Calculated properties

We ran DFT (PBEsol) on wurtzite GaN doped with 8.33% La on the cation sites ((0001) growth plane, -2% biaxial strain, disorder represented by a single quasi-random Ga44La4N48 supercell) (remark: not checked against measurements) and found that its low-frequency dielectric constant for E ⊥ c, clamped cell is 11.32 and its low-frequency dielectric constant for E ∥ c, clamped cell is 12.94.
We ran DFT (r2SCAN) on wurtzite Al0.75Sc0.25N doped with 16.7% Ga on the cation sites ((0001) growth plane, 0% biaxial strain, disorder represented by a single quasi-random Al28Sc12Ga8N48 supercell) (remark: not checked against measurements) and found that its low-frequency dielectric constant for E ⊥ c, clamped cell is 9.38 and its low-frequency dielectric constant for E ∥ c, clamped cell is 12.02.
When wurtzite GaN doped with 16.7% In on the cation sites ((0001) growth plane, +1% biaxial strain, disorder represented by a single quasi-random Ga40In8N48 supercell) is calculated with DFT (LDA) (remark: not checked against measurements), the low-frequency dielectric constant for E ⊥ c, clamped cell is 10.64 and the low-frequency dielectric constant for E ∥ c, clamped cell is 11.57.
We ran DFT (PBEsol) on wurtzite GaN with Y on 50% of the cation sites (stress-free, one quasi-random Ga24Y24N48 cell) (remark: not checked against measurements) and found that its low-frequency dielectric constant for E ⊥ c, clamped cell is 13.54 and its low-frequency dielectric constant for E ∥ c, clamped cell is 18.66.
When wurtzite Al0.75Sc0.25N doped with 2.08% La on the cation sites (relaxed lattice parameters and positions (zero stress), one Al35Sc12LaN48 SQS, no configurational averaging) is calculated with DFT (PBEsol), the low-frequency dielectric constant for E ⊥ c, clamped cell is 10.07 and the low-frequency dielectric constant for E ∥ c, clamped cell is 13.42.
When wurtzite Al0.67Sc0.33N with Y on 8.33% of the cation sites ((0001) film at -2% biaxial strain, one quasi-random Al28Sc16Y4N48 cell) is calculated with DFT (r2SCAN) (remark: not checked against measurements), the low-frequency dielectric constant for E ⊥ c, clamped cell is 9.99 and the low-frequency dielectric constant for E ∥ c, clamped cell is 12.76.
We ran DFT (r2SCAN) on Mg and Ta co-doped wurtzite GaN (8.33% and 4.17% of cation sites, respectively) (relaxed lattice parameters and positions (zero stress), one Ga42Mg4Ta2N48 SQS, no configurational averaging) (remark: not checked against measurements) and found that its low-frequency dielectric constant for E ⊥ c, clamped cell is 9.88 and its low-frequency dielectric constant for E ∥ c, clamped cell is 11.03.
When wurtzite AlN doped with 33.3% Sc on the cation sites ((0001) growth plane, 0% biaxial strain, disorder represented by a single quasi-random Al32Sc16N48 supercell) is calculated with DFT (PBEsol) (remark: not checked against measurements), the low-frequency dielectric constant for E ⊥ c, clamped cell is 9.97 and the low-frequency dielectric constant for E ∥ c, clamped cell is 13.91.
When hexagonal wurtzite Zn0.67Mg0.33O with 6.25% oxygen deficiency in the form of uncompensated vacancies (relaxed lattice parameters and positions (zero stress), one Zn32Mg16O45 SQS, no configurational averaging) is calculated with DFT (PBEsol) (remark: not checked against measurements), the low-frequency dielectric constant for E ⊥ c, clamped cell is 8.86 and the low-frequency dielectric constant for E ∥ c, clamped cell is 9.94.
We ran DFT (LDA) on wurtzite AlN with Zn on 8.33% of the cation sites and Hf on 8.33% of the cation sites ((0001) film at -2% biaxial strain, one quasi-random Al40Zn4Hf4N48 cell) (remark: not checked against measurements) and found that its low-frequency dielectric constant for E ⊥ c, clamped cell is 8.67 and its low-frequency dielectric constant for E ∥ c, clamped cell is 11.20.
When wurtzite AlN with Li on 2.08% of the cation sites and Ti on 4.17% of the cation sites (stress-free, one quasi-random Al45Ti2LiN48 cell) is calculated with hybrid DFT (HSE06), the low-frequency dielectric constant for E ⊥ c, clamped cell is 8.12 and the low-frequency dielectric constant for E ∥ c, clamped cell is 9.88.
We ran DFT (PBEsol) on Li and Zr co-doped wurtzite GaN (2.08% and 4.17% of cation sites, respectively) (relaxed lattice parameters and positions (zero stress), one Ga45Zr2LiN48 SQS, no configurational averaging) (remark: not checked against measurements) and found that its low-frequency dielectric constant for E ⊥ c, clamped cell is 10.53 and its low-frequency dielectric constant for E ∥ c, clamped cell is 11.96.
We ran DFT (PBEsol) on Zr-doped wurtzite Al0.75Sc0.25N with Zr on 6.25% of cation sites and charge-compensating vacancies on 2.08% of cation sites ((0001) growth plane, 0% biaxial strain, disorder represented by a single quasi-random Al32Sc12Zr3N48 supercell) (remark: not checked against measurements) and found that its low-frequency dielectric constant for E ⊥ c, clamped cell is 10.22 and its low-frequency dielectric constant for E ∥ c, clamped cell is 16.32.
We ran DFT (PBEsol) on wurtzite AlN doped with 8.33% Y on the cation sites (relaxed lattice parameters and positions (zero stress), one Al44Y4N48 SQS, no configurational averaging) and found that its low-frequency dielectric constant for E ⊥ c, clamped cell is 8.97 and its low-frequency dielectric constant for E ∥ c, clamped cell is 10.96.
We ran DFT (PBEsol) on wurtzite GaN doped with 33.3% Y on the cation sites ((0001) growth plane, 0% biaxial strain, disorder represented by a single quasi-random Ga32Y16N48 supercell) (remark: not checked against measurements) and found that its low-frequency dielectric constant for E ⊥ c, clamped cell is 12.17 and its low-frequency dielectric constant for E ∥ c, clamped cell is 15.86.
We ran hybrid DFT (HSE06) on wurtzite GaN alloyed with Sc at 33.3% of cation sites, with Sc filling contiguous (0001) planes in turn (Ga32Sc16N48 supercell, cell shape and volume relaxed to zero stress) (remark: not checked against measurements) and found that its low-frequency dielectric constant for E ⊥ c, clamped cell is 10.54 and its low-frequency dielectric constant for E ∥ c, clamped cell is 11.48.
When wurtzite GaN doped with 25% Sc on the cation sites ((0001) growth plane, +1% biaxial strain, disorder represented by a single quasi-random Ga36Sc12N48 supercell) is calculated with r2SCAN+rVV10 (remark: not checked against measurements), the low-frequency dielectric constant for E ⊥ c, clamped cell is 10.63 and the low-frequency dielectric constant for E ∥ c, clamped cell is 13.06.
We ran DFT (PBEsol) on wurtzite AlN doped with 33.3% Gd on the cation sites ((0001) growth plane, -2% biaxial strain, disorder represented by a single quasi-random Al32Gd16N48 supercell) (remark: not checked against measurements) and found that its low-frequency dielectric constant for E ⊥ c, clamped cell is 11.43 and its low-frequency dielectric constant for E ∥ c, clamped cell is 13.40.
When wurtzite GaN with Be on 4.17% of the cation sites and Ti on 4.17% of the cation sites (stress-free, one quasi-random Ga44Be2Ti2N48 cell) is calculated with DFT (r2SCAN) (remark: not checked against measurements), the low-frequency dielectric constant for E ⊥ c, clamped cell is 10.01 and the low-frequency dielectric constant for E ∥ c, clamped cell is 11.26.
When wurtzite Al0.67Sc0.33N doped with 8.33% Lu on the cation sites (relaxed lattice parameters and positions (zero stress), one Al28Sc16Lu4N48 SQS, no configurational averaging) is calculated with DFT (r2SCAN), the low-frequency dielectric constant for E ⊥ c, clamped cell is 9.85 and the low-frequency dielectric constant for E ∥ c, clamped cell is 13.63.
We ran r2SCAN+rVV10 on wurtzite GaN doped with 8.33% Sc on the cation sites ((0001) growth plane, +1% biaxial strain, disorder represented by a single quasi-random Ga44Sc4N48 supercell) (remark: not checked against measurements) and found that its low-frequency dielectric constant for E ⊥ c, clamped cell is 10.12 and its low-frequency dielectric constant for E ∥ c, clamped cell is 11.33.
We ran r2SCAN+rVV10 on wurtzite AlN alloyed with La at 25% of cation sites, with La filling contiguous (0001) planes in turn (Al36La12N48 supercell, cell shape and volume relaxed to zero stress) (remark: the cell is held, and may deform if free) and found that its low-frequency dielectric constant for E ⊥ c, clamped cell is 14.38 and its low-frequency dielectric constant for E ∥ c, clamped cell is 13.82.
When wurtzite GaN with In on 8.33% of the cation sites ((0001) film at +1% biaxial strain, one quasi-random Ga44In4N48 cell) is calculated with r2SCAN+rVV10 (remark: not checked against measurements), the low-frequency dielectric constant for E ⊥ c, clamped cell is 10.14 and the low-frequency dielectric constant for E ∥ c, clamped cell is 11.01.
When Ca and Hf co-doped wurtzite AlN (8.33% and 8.33% of cation sites, respectively) ((0001) growth plane, +2% biaxial strain, disorder represented by a single quasi-random Al40Ca4Hf4N48 supercell) is calculated with r2SCAN+rVV10 (remark: not checked against measurements), the low-frequency dielectric constant for E ⊥ c, clamped cell is 9.07 and the low-frequency dielectric constant for E ∥ c, clamped cell is 11.61.